formula & case & method & remark & effective coordination number averaged over Ge sites & ⟨d$_{bond}$⟩ of Ge [Å] & average q$_{Bader}$(Ge) [e] & bond-vector change averaged over bonds far from the dopants [Å] \\
\hline
unsupported 6-cation-layer (010) slab cleaved from ferroelectric o-Hf$_{0.5}$Zr$_{0.5}$O$_{2}$ (Pca21) & polar axis c, Hf and Zr in alternate planes, 2×1 cell, bare, doped with 1 Ge for Hf per 53 Å² cell, dopants in the second cation layer & r²SCAN+rVV10 & not checked against measurements & 4.9 & 1.818 & 2.49 & 0.03 \\